Task: estimate the r2SCAN result for the nickel-containing Σ = 3 (111)[1-10] symmetrical tilt (coherent twin) boundary in face-centred cubic Al (1.21 at/nm² of solute) (remark: this method missed its lab check; the solute's site lies off the boundary plane).
Answer: solute segregation energy from its most stable site in bulk Al to the most favourable segregation site (negative for exothermic segregation) 0.00 eV